With DFT (r2SCAN), we obtain for an O atom (of a hydroxyl; neighbours Ga at 1.91 Å (which has 5 O), Zn at 2.00 Å (4 O), Zn at 2.10 Å (5 O); H at 1.102 Å; 1.1 Å from the defect) at interstitial H (charge -1; as a hydroxyl; nearest metals Ga at 2.3 Å, Zn at 2.4 Å, In at 2.7 Å, Zn at 2.8 Å and In at 2.9 Å) in amorphous InGaZnO_x (In/Ga/Zn molar ratio 5/1/3) (remark: such values missed their lab check; a learned potential made the glass; it may ionize in a larger cell; metals trap two of the electrons, and in HSE06 such forms are almost never as stable as charge +1; includes a lasting rearrangement of the glass) a ¹⁷O quadrupolar coupling constant C_Q of 2.95 MHz and a quadrupolar asymmetry parameter η_Q of 0.21.

Calculations on an O atom (bonded to 3 Ga; 3.82 Å from the defect) at an O vacancy (charge 0; the missing O was bonded to 1 In and 2 Ga; nearest metals Ga at 1.3 Å, In at 1.9 Å, Ga at 2.0 Å, Zn at 3.3 Å and Ga at 3.4 Å) in amorphous In-Ga-Zn oxide (In:Ga:Zn = 1:4:1) with HSE06 on r²SCAN geometries (remark: such values missed their lab check; a learned potential made the glass) yield a ¹⁷O quadrupolar coupling constant C_Q of 4.97 MHz.

With DFT (r2SCAN), we obtain for an O atom (bonded to 1 Ga and 3 Zn; 3.49 Å from the defect) at interstitial H (charge +1; as a hydroxyl; nearest metals Zn at 2.4 Å, Ga at 2.7 Å, Zn at 2.8 Å, Ga at 2.8 Å and Zn at 2.9 Å) in amorphous InGaZnO4 with a low mass density of 5.53 g cm⁻³ (remark: such values missed their lab check; a learned potential made the glass) a ¹⁷O quadrupolar coupling constant C_Q of 2.90 MHz and a quadrupolar asymmetry parameter η_Q of 0.74.

With LAK on r²SCAN geometries, we obtain for an O atom (bonded to 2 In and 1 Ga at 1.81 to 2.18 Å) in amorphous InGaZnO_x (In/Ga/Zn molar ratio 2/3/1) (defect-free, quenched sample 8) (remark: such values missed their lab check; a learned potential made the glass) a ¹⁷O quadrupolar coupling constant C_Q of 5.11 MHz.

Calculations on an O atom (bonded to 4 Zn; 3.65 Å from the defect) at an O vacancy (charge +2; the missing O was bonded to 4 Zn; nearest metals Zn at 1.7 Å, Zn at 2.4 Å, Zn at 2.7 Å, Zn at 2.9 Å and In at 3.1 Å) in amorphous In-Zn-O with In:Zn = 1:5 with LAK on r²SCAN geometries (remark: such values missed their lab check; a learned potential made the glass; includes a lasting rearrangement of the glass; the sign means little, as η is near 1) yield a ¹⁷O quadrupolar coupling constant C_Q of 1.56 MHz.

With LAK on r²SCAN geometries, we obtain for an O atom (of a hydroxyl; neighbours Ga at 1.84 Å (which has 4 O), Zn at 2.08 Å (4 O); H at 0.981 Å; 0.98 Å from the defect) at interstitial H (charge +1; as a hydroxyl; nearest metals Ga at 2.4 Å, Zn at 2.5 Å, Ga at 3.0 Å, Ga at 3.1 Å and Ga at 3.2 Å) in amorphous Ga-Zn-O with Ga:Zn = 5:1 (remark: such values missed their lab check; a learned potential made the glass) a ¹⁷O quadrupolar coupling constant C_Q of -6.09 MHz and a quadrupolar asymmetry parameter η_Q of 0.60.

With LAK on r²SCAN geometries, we obtain for an O atom (bonded to 2 In, 1 Ga and 1 Zn at 1.83 to 2.33 Å) in amorphous In-Ga-Zn oxide (In:Ga:Zn = 4:1:1) (defect-free, quenched sample 7) (remark: such values missed their lab check; a learned potential made the glass) a ¹⁷O quadrupolar coupling constant C_Q of -2.90 MHz.

Calculations on an O atom (bonded to 4 In; 3.51 Å from the defect) at interstitial H (charge +1; as a hydroxyl; nearest metals In at 2.5 Å, In at 2.7 Å, In at 2.9 Å, In at 3.0 Å and In at 3.1 Å) in amorphous In-Ga oxide (In:Ga = 3:1) with LAK on r²SCAN geometries (remark: such values missed their lab check; a learned potential made the glass) yield a ¹⁷O quadrupolar coupling constant C_Q of 1.82 MHz.

Calculations on an O atom (bonded to 2 In and 1 Zn at 1.93 to 2.10 Å) in amorphous In-Zn-O with In:Zn = 5:1 (defect-free, quenched sample 6) with LAK on r²SCAN geometries (remark: such values missed their lab check; a learned potential made the glass) yield a ¹⁷O quadrupolar coupling constant C_Q of 5.02 MHz.

With LAK on r²SCAN geometries, we obtain for an O atom (bonded to 1 In and 3 Zn; 3.09 Å from the defect) at an O vacancy with one H 4.1 Å away (charge -1; as H on metal; the missing O was bonded to 1 In and 3 Zn; the metals nearest to the vacant site are In at 1.4 Å, Zn at 1.8 Å, Zn at 2.1 Å, Zn at 2.7 Å and Zn at 3.3 Å) in amorphous In-Zn-O with In:Zn = 1:3 (remark: such values missed their lab check; a learned potential made the glass; it may ionize in a larger cell; metals trap two of the electrons, and in HSE06 such forms are almost never as stable as charge +1) a ¹⁷O quadrupolar coupling constant C_Q of -2.48 MHz.

With DFT (r2SCAN), we obtain for an O atom (neighbours Ga at 1.84 Å (which has 4 O), Zn at 2.03 Å (4 O), Zn at 2.09 Å (4 O), Zn at 2.17 Å (3 O); 2.99 Å from the defect) at an O vacancy holding one H (charge +1; as H on metal; the missing O was bonded to 1 Ga and 2 Zn; nearest metals Zn at 1.7 Å, Zn at 1.8 Å, Ga at 2.9 Å, Zn at 3.0 Å and Zn at 3.5 Å) in amorphous Ga-Zn-O with Ga:Zn = 1:5 (remark: such values missed their lab check; a learned potential made the glass) a ¹⁷O quadrupolar coupling constant C_Q of 4.28 MHz and a quadrupolar asymmetry parameter η_Q of 0.65.

Calculations on an O atom (bonded to 2 In and 1 Ga at 1.93 to 2.16 Å) in amorphous InGaZnO_x (In/Ga/Zn molar ratio 3/2/1) (defect-free, quenched sample 4) with LAK on r²SCAN geometries (remark: such values missed their lab check; a learned potential made the glass; the sign means little, as η is near 1) yield a ¹⁷O quadrupolar coupling constant C_Q of 3.64 MHz.

Calculations on an O atom (bonded to 3 In; 2.82 Å from the defect) at an O vacancy (charge 0; the missing O was bonded to 2 In and 1 Ga; nearest metals In at 1.7 Å, Ga at 1.9 Å, In at 2.4 Å, In at 3.4 Å and In at 3.4 Å) in amorphous In-Ga-O with In:Ga = 2:1 with LAK on r²SCAN geometries (remark: such values missed their lab check; a learned potential made the glass; it may ionize in a larger cell) yield a ¹⁷O quadrupolar coupling constant C_Q of 4.59 MHz.

With HSE06 on r²SCAN geometries, we obtain for an O atom (bonded to 2 Ga and 1 Zn; 2.58 Å from the defect) at an O vacancy with one H 2.6 Å away (charge -1; as H on metal; the missing O was bonded to 3 Ga; the metals nearest to the vacant site are Ga at 1.4 Å, Ga at 1.6 Å, Ga at 2.2 Å, Ga at 3.4 Å and Zn at 3.4 Å) in amorphous Ga-Zn-O with Ga:Zn = 2:1 (remark: such values missed their lab check; a learned potential made the glass; metals trap two of the electrons) a ¹⁷O quadrupolar coupling constant C_Q of 6.03 MHz.

With HSE06 on r²SCAN geometries, we obtain for an O atom (neighbours Ga at 1.96 Å (which has 5 O), In at 2.03 Å (4 O), In at 2.16 Å (5 O); 2.79 Å from the defect) at an O vacancy holding one H (charge +1; as H on metal; the missing O was bonded to 1 In and 2 Ga; nearest metals Ga at 1.9 Å, Ga at 1.9 Å, In at 2.4 Å, In at 3.4 Å and Ga at 3.5 Å) in amorphous In-Ga-O with In:Ga = 1:1 (remark: such values missed their lab check; a learned potential made the glass) a ¹⁷O quadrupolar coupling constant C_Q of 6.31 MHz and a quadrupolar asymmetry parameter η_Q of 0.42.

With LAK on r²SCAN geometries, we obtain for an O atom (bonded to 2 Ga and 1 Zn at 1.85 to 1.89 Å) in amorphous Ga-Zn-O with Ga:Zn = 1:1 (defect-free, quenched sample 3) (remark: such values missed their lab check; a learned potential made the glass) a ¹⁷O quadrupolar coupling constant C_Q of 5.41 MHz.

With LAK on r²SCAN geometries, we obtain for an O atom (bonded to 3 Ga at 1.83 to 2.12 Å) in amorphous In-Ga-O with In:Ga = 1:5 (defect-free, quenched sample 3) (remark: such values missed their lab check; a learned potential made the glass) a ¹⁷O quadrupolar coupling constant C_Q of 4.45 MHz.

With LAK on r²SCAN geometries, we obtain for an O atom (bonded to 2 In and 1 Ga at 1.85 to 2.25 Å) in amorphous InGaZnO_x (In/Ga/Zn molar ratio 2/1/2) (defect-free, quenched sample 7) (remark: such values missed their lab check; a learned potential made the glass) a ¹⁷O quadrupolar coupling constant C_Q of 4.28 MHz.

Calculations on an O atom (bonded to 3 Ga; 3.14 Å from the defect) at interstitial H (charge -1; as a hydroxyl; nearest metals Ga at 2.4 Å, Ga at 2.5 Å, Ga at 2.7 Å, Ga at 2.7 Å and Ga at 2.8 Å) in non-crystalline Ga2O3 with HSE06 on r²SCAN geometries (remark: such values missed their lab check; a learned potential made the glass; metals trap two of the electrons) yield a ¹⁷O quadrupolar coupling constant C_Q of 5.72 MHz.

With LAK on r²SCAN geometries, we obtain for an O atom (bonded to 1 In and 2 Ga; 2.98 Å from the defect) at an O vacancy (charge +2; the missing O was bonded to 2 In and 1 Ga; nearest metals Ga at 2.1 Å, In at 2.2 Å, In at 2.4 Å, Ga at 2.9 Å and Ga at 3.4 Å) in amorphous In-Ga oxide (In:Ga = 1:2) (remark: such values missed their lab check; a learned potential made the glass) a ¹⁷O quadrupolar coupling constant C_Q of 5.82 MHz.

Calculations on an O atom (bonded to 2 Ga and 2 Zn at 1.95 to 2.03 Å) in amorphous In-Ga-Zn oxide (In:Ga:Zn = 1:2:1) (defect-free, quenched sample 8) with r²SCAN with semicore states (remark: such values missed their lab check; a learned potential made the glass) yield a ¹⁷O quadrupolar coupling constant C_Q of -2.32 MHz.

Calculations on an O atom (bonded to 1 In and 3 Zn; 3.92 Å from the defect) at interstitial H (charge -1; as a hydroxyl; nearest metals Zn at 2.5 Å, Zn at 2.5 Å, In at 2.7 Å, In at 2.9 Å and Zn at 3.0 Å) in amorphous In-Zn-O with In:Zn = 1:2 with LAK on r²SCAN geometries (remark: such values missed their lab check; a learned potential made the glass; it may ionize in a larger cell; metals trap two of the electrons, and in HSE06 such forms are almost never as stable as charge +1; includes a lasting rearrangement of the glass; the sign means little, as η is near 1) yield a ¹⁷O quadrupolar coupling constant C_Q of -2.71 MHz.

Calculations on an O atom (bonded to 2 Ga and 1 Zn; 2.72 Å from the defect) at an O vacancy holding one H (charge -1; as H on metal; the missing O was bonded to 1 Ga and 2 Zn; nearest metals Ga at 1.8 Å, Zn at 1.9 Å, Zn at 2.5 Å, Ga at 2.9 Å and Zn at 3.4 Å) in amorphous InGaZnO_x (In/Ga/Zn molar ratio 1/3/6) with HSE06 on r²SCAN geometries (remark: such values missed their lab check; a learned potential made the glass; it may ionize in a larger cell; metals trap two of the electrons, and in HSE06 such forms are almost never as stable as charge +1) yield a ¹⁷O quadrupolar coupling constant C_Q of 4.40 MHz.

Calculations on an O atom (bonded to 3 In and 1 Zn; 3.02 Å from the defect) at interstitial H (charge -1; as H on metal; nearest metals Ga at 1.6 Å, In at 2.2 Å, Zn at 2.6 Å, Zn at 2.7 Å and Ga at 3.6 Å) in amorphous InGaZnO_x (In/Ga/Zn molar ratio 1/1/2) with LAK on r²SCAN geometries (remark: such values missed their lab check; a learned potential made the glass; usually not the lowest form at this charge; includes a lasting rearrangement of the glass) yield a ¹⁷O quadrupolar coupling constant C_Q of 1.74 MHz.

With HSE06 on r²SCAN geometries, we obtain for an O atom (bonded to 4 In; 2.93 Å from the defect) at an O vacancy (charge +2; the missing O was bonded to 2 In and 1 Ga; nearest metals Ga at 2.1 Å, In at 2.2 Å, In at 2.3 Å, In at 3.2 Å and Zn at 3.3 Å) in amorphous InGaZnO_x (In/Ga/Zn molar ratio 3/1/1) (remark: such values missed their lab check; a learned potential made the glass; includes a lasting rearrangement of the glass) a ¹⁷O quadrupolar coupling constant C_Q of 1.94 MHz.

With LAK on r²SCAN geometries, we obtain for an O atom (bonded to 1 In and 3 Zn at 1.89 to 2.16 Å) in amorphous InGaZnO_x (In/Ga/Zn molar ratio 5/1/6) (defect-free, quenched sample 7) (remark: such values missed their lab check; a learned potential made the glass) a ¹⁷O quadrupolar coupling constant C_Q of -2.66 MHz.

With r²SCAN with semicore states, we obtain for an O atom (bonded to 2 In, 1 Ga and 1 Zn at 1.89 to 2.23 Å) in amorphous InGaZnO_x (In/Ga/Zn molar ratio 2/1/1) (defect-free, quenched sample 8) (remark: such values missed their lab check; a learned potential made the glass) a ¹⁷O quadrupolar coupling constant C_Q of 2.37 MHz.

With HSE06 on r²SCAN geometries, we obtain for an O atom (neighbours Ga at 1.90 Å (which has 4 O), Zn at 2.10 Å (4 O), In at 2.22 Å (5 O), In at 2.26 Å (6 O); 2.76 Å from the defect) at an O vacancy (charge +2; the missing O was bonded to 2 In, 1 Ga and 1 Zn; nearest metals Zn at 2.2 Å, In at 2.3 Å, In at 2.3 Å, Ga at 2.9 Å and Ga at 3.2 Å) in amorphous In-Ga-Zn oxide (In:Ga:Zn = 1:3:2) (remark: such values missed their lab check; a learned potential made the glass) a ¹⁷O quadrupolar coupling constant C_Q of 3.84 MHz and a quadrupolar asymmetry parameter η_Q of 0.54.

With LAK on r²SCAN geometries, we obtain for an O atom (bonded to 1 In, 1 Ga and 1 Zn at 1.86 to 2.15 Å) in amorphous InGaZnO_x (In/Ga/Zn molar ratio 2/1/3) (defect-free, quenched sample 6) (remark: such values missed their lab check; a learned potential made the glass) a ¹⁷O quadrupolar coupling constant C_Q of 4.84 MHz.

With LAK on r²SCAN geometries, we obtain for an O atom (bonded to 3 In; 3.80 Å from the defect) at an O vacancy with one H 2.2 Å away (charge -1; as H on metal; the missing O was bonded to 2 In and 1 Zn; the metals nearest to the vacant site are In at 1.6 Å, In at 1.8 Å, Zn at 2.3 Å, In at 3.2 Å and In at 3.3 Å) in amorphous In-Zn-O with In:Zn = 1:1 (remark: such values missed their lab check; a learned potential made the glass; the structure isn't a minimum in HSE06; it may ionize in a larger cell; metals trap two of the electrons, and in HSE06 such forms are almost never as stable as charge +1) a ¹⁷O quadrupolar coupling constant C_Q of 5.04 MHz.

Calculations on an O atom (bonded to 2 In and 1 Zn; 2.90 Å from the defect) at interstitial H (charge -1; as a hydroxyl; nearest metals In at 2.4 Å, In at 2.5 Å, Zn at 2.6 Å, In at 2.7 Å and In at 2.8 Å) in amorphous In-Zn-O with In:Zn = 2:1 with LAK on r²SCAN geometries (remark: such values missed their lab check; a learned potential made the glass; it may ionize in a larger cell; metals trap two of the electrons, and in HSE06 such forms are almost never as stable as charge +1; includes a lasting rearrangement of the glass) yield a ¹⁷O quadrupolar coupling constant C_Q of 4.19 MHz.